First-principles data

cubic MgZnSc<sub>4</sub>O<sub>8</sub> (F-43m, #216) by WC -> mean electron effective mass 0.56 electron masses